Crystal	Symmetry	System	Theory	Remark	Result
gaseous SiH3(OSiMe3)	-	-	PBE0-D3(BJ)	-	interatomic distance between the central silicon atom and the hydrogen atom of the ligand 1.488 angstrom; interatomic distance between the central silicon atom and the oxygen atom of the ligand 1.627 angstrom; central Si atomic charge from intrinsic atomic orbitals 0.91 e; QTAIM atomic charge q(Si) at the central atom 2.88 e
gaseous ZrMe2⁻	-	doublet, anion of: dimethylzirconium	ωB97M-V//ωB97X-D3(BJ)	-	electronic energy of the quartet relative to the doublet 0.48 eV
one Mo atom on free-standing pristine monolayer 1H-WSe2, at 4% biaxial tension	-	at the transition state for passing through	r2SCAN+rVV10	-	perpendicular distance from the mid-plane of the sheet 1.93 angstrom; Bader charge on the Mo atom 0.72 e; atomic moment of molybdenum by Hirshfeld analysis 1.72 μ_B; total magnetization 2 μ_B; closest Mo–W distance 2.37 angstrom; closest Mo–Se distance 2.39 angstrom
Ge(100)-(2×1):Cl with one Cl on each dimer atom	-	etch step (*Ge)GeCl3 → *GeCl + GeCl2(g) (GeCl2 leaving; once the site has reacted with 2 Cl2), 1.28 nm² cell	r2SCAN+rVV10	not checked against measurements; includes the strain of a crowded layer	energy of reaction to the adsorbed products, desorption energy not included -0.02 eV
the reaction MoOF3* → MoOF2* + F* on Mo(110) precovered with 10.7 O per nm²	-	1.12 nm² cell	harmonic transition-state theory on rev-vdW-DF2	this method missed its lab check on clean surfaces' barriers; the layer rearranges into a higher form than its reference, and a lower one may exist; the layer has a lower arrangement that the search missed	lg(k_fwd/s⁻¹) at 200 °C 4.4; lg(k_fwd/s⁻¹) at 300 °C 5.9; lg(k_fwd/s⁻¹) at 400 °C 6.9
clean TiN(100) surface	-	reaction Ru(tmm)(CO)3 → Ru(tmm)(CO)2* + CO* (Ru(tmm)(CO)3 = tricarbonyl(trimethylenemethane)ruthenium) at a full inhibitor layer of butyltrihydroxysilane (bound by Si(nBu)(OH)3 → SiC4H11O3* + ½ H2; 5.6 per nm²), 1.78 nm² cell	rev-vdW-DF2//r2SCAN+rVV10	not checked against measurements; a surface atom is drawn up, over an unknown barrier; from a constrained structure, not a true saddle	apparent barrier (transition state vs. separated reactants) 10.00 eV; inhibitor-induced shift in transition-state energy (inhibited minus uninhibited surface, each at its best site) 10.30 eV
decomposition of surface-bound CF3C(O)2CHC(O)CF(O)O to surface-bound CF3C(O)2CHC(O)CFO and oxygen adatom on Cu(111)	-	-	RPBE//rev-vdW-DF2	-	E_TS − E_IS, with the adsorbed reactant as initial state 0.14 eV
gaseous SnFBr2	-	name: dibromofluorotin	PBE0-D3(BJ)//ωB97X-D3(BJ)	not checked against measurements	vertical ionisation energy (VIE) 9.52 eV; IP_ad 8.70 eV; vertical electron affinity EA_v 3.26 eV; adiabatic electron affinity 3.94 eV; vertical detachment energy of the anion 4.30 eV
low-density amorphous InGaZnO4 (5.53 g/cm³)	-	O atom (neighbours Zn at 1.91 Å (which has 4 O), In at 2.04 Å (4 O), In at 2.09 Å (4 O); 1.81 Å from the defect) at an O vacancy (charge +1; the missing O was bonded to 3 In and 1 Zn; nearest metals In at 1.9 Å, Zn at 2.2 Å, In at 2.5 Å, In at 2.8 Å and In at 2.9 Å)	r2SCAN	a learned potential made the glass; this form is never the stable one in HSE06	atomic s spin population ρ_s in the PAW sphere 0.009 electrons; p-electron spin moment of the atom within its PAW sphere 0.046 electrons
amorphous SiO2 with 4.1 OH/nm²	-	reaction OH* + triazole → C2H2N3* + H2O (triazole = 1,2,4-triazole), 1.45 nm² cell	ωB97M-V//r2SCAN+rVV10	r2SCAN+rVV10 missed its lab check on barriers; one patch of a glass that a learned potential made; the slab has a lower form	activation barrier from the adsorbed state 1.42 eV; apparent barrier (transition state vs. separated reactants) 0.16 eV
polar orthorhombic (Pca21) HfO2 with Al on 6.25% of the cation sites and Ta on 6.25% of the cation sites	-	stress-free, one quasi-random Hf28Al2Ta2O64 cell, single domain, axis 1 the long one and 3 along the polarization as counted from fluorite	r2SCAN	not checked against measurements	33 component of the piezoelectric strain tensor d -1.8 pm/V; 31 component of the piezoelectric strain tensor d -8.5 pm/V; 32 component of the piezoelectric strain tensor d -1.3 pm/V; 15 component of the piezoelectric strain tensor d -7.3 pm/V; 24 component of the piezoelectric strain tensor d 7.4 pm/V; effective piezoelectric coefficient d33,f of a clamped film along c -3.95 pm/V
4H-CSi	-	N-H pair (N_i–H_i), 4H polytype, charge +1, spin 1/2, about Cs symmetry, nucleus: Si with 1 N at 1.75 Å and 3 C at 1.84 to 1.88 Å, 1.75 Å from the atom with the most spin	PBEsol on HSE06 geometries	the isotropic part lacks core polarization	A_iso(²⁹Si) 11.0 MHz; silicon-29 dipolar hyperfine coupling constant (A∥ − A_iso)/2 0.30 MHz
fcc-Rh(111)/Cl/fcc-Rh(111) with an interfacial Cl areal density of 12.4 nm⁻²	-	listed from the bottom up, close-packed rows parallel, the two leads twinned	PBEsol + Landauer transport	the same calculation in r2SCAN missed its lab check on sharp joins of pure metals; an idealized interface	area-specific resistance 37.3 fΩ m²; mean electron reflection probability 98.8 %; areal Landauer conductance 0.02647 ×10¹⁵ S/m²
polar orthorhombic (Pca21) ZrO2 with Y on 6.25% of the cation sites and compensating vacancies on 1.56% of the O sites	-	(111) film at -2% biaxial strain, one quasi-random Zr30Y2O63 cell, uniform polarization reversal through the tetragonal structure	HSE06 on r2SCAN+rVV10 geometries	not checked against measurements	switching barrier E_b 25.6 meV per formula unit
Al3Ti	I4/mmm	Ti on Al's site paired with one Al vacancy, D022 structure	r2SCAN	not checked against measurements; its lowest form is Ti vacancy plus 2 × Ti on Al's site; uses lower magnetic states in which it wasn't relaxed	saddle-point volume minus initial-state volume for a jump along c 5.8 Å^3; attempt frequency ν* along the c axis (Vineyard) 14 THz; unstable-mode frequency (magnitude) at the saddle point for diffusion along [001] 4.8 THz
an O vacancy in amorphous In-Ga-Zn oxide (In:Ga:Zn = 2:1:1)	-	171-atom sample no. 2, Fermi level at the conduction band minimum, against ½O2	DD-PBE0	a learned potential made the glass; not checked against measurements; corrected for the glass's own relaxation	formation plus migration energy for long-range diffusion, from the lowest-energy site, charge state +2 3.70 eV
amorphous indium-gallium oxide (2:1 In:Ga)	-	O atom (bonded to 4 In at 2.08 to 2.46 Å), defect-free, quenched sample 2	LAK on r2SCAN geometries	such values missed their lab check; a learned potential made the glass	C_Q (e²qQ/h) of ¹⁷O 3.10 MHz
monoclinic (P21/c) HfO2 with Al on 3.12% of the cation sites, Sc on 3.12% of the cation sites and compensating vacancies on 1.56% of the O sites	-	stress-free, one quasi-random Hf30AlScO63 cell	HSE06 on r2SCAN+rVV10 geometries	not checked against measurements	total energy difference with respect to the polar Pca2_1 polymorph -69.4 meV per formula unit
an isolated pair of neutral In and Au atoms	-	lowest electronic state found	scalar-relativistic r2SCAN	-	highest occupied molecular orbital energy at a separation of 1.5 Å -4.08 eV; highest occupied molecular orbital energy at a separation of 1.6 Å -4.36 eV; highest occupied molecular orbital energy at a separation of 1.8 Å -4.73 eV; highest occupied molecular orbital energy at a separation of 2 Å -5.00 eV; highest occupied molecular orbital energy at a separation of 2.2 Å -5.18 eV; highest occupied molecular orbital energy at a separation of 2.4 Å -5.29 eV
adsorbed NH2 on the hydroxylated (-111) surface of monoclinic HfO2, with 2.3 terminal and 2.3 bridging OH groups per nm²	-	coverage 0.76 per nm², intact	HSE06-D3//r2SCAN+rVV10	not checked against measurements	adsorption energy E_ads (negative = exothermic) -1.22 eV
non-crystalline In–Ga–Zn oxide with [In]:[Ga]:[Zn] = 4:1:1	-	In atom (bonded to 5 O; to 6 O without the defect; 2.65 Å from the defect) at an O vacancy (charge +2; the missing O was bonded to 3 In and 1 Zn; nearest metals In at 2.4 Å, In at 2.6 Å, Zn at 2.6 Å, In at 2.7 Å and In at 3.3 Å)	LAK on r2SCAN geometries	such values missed their lab check, which had only other elements; a learned potential made the glass	QCC C_Q for In-115 222 MHz
cuprite Cu2O	-	H interstitial	DD-RSH-CAM	this charge state isn't settled	minimum H–Cu interatomic distance in charge state +1 1.78 angstrom; minimum H–Cu interatomic distance in charge state 0 1.65 angstrom
aqueous cleavage of the Ge-H bond of GeH(GeH3)2-H (a cluster model of germanium) by water (helped by H3PO4)	-	3 further explicit waters, etchant at 1 mol/L, direct path with no adduct	PBE0-D3(BJ)/SMD//B3LYP-D4	this method missed its lab check; ωB97M-V's barriers for Ge and SiGe are far above those from measured etch rates	overall free-energy barrier ΔG‡ (25 °C, largest climb from the reactants or any earlier minimum) 151.3 kJ mol⁻¹; decadic logarithm of the Eyring–Polanyi rate per bond in s⁻¹ at 25 °C with etchant at 1 mol dm⁻³ -13.7
non-crystalline In–Ga–Zn oxide with [In]:[Ga]:[Zn] = 2:2:1	-	O atom (bonded to 1 In, 1 Ga and 1 Zn at 1.81 to 2.11 Å), defect-free, quenched sample 1	HSE06 on r2SCAN geometries	such values missed their lab check; a learned potential made the glass	C_Q (e²qQ/h) of ¹⁷O 6.36 MHz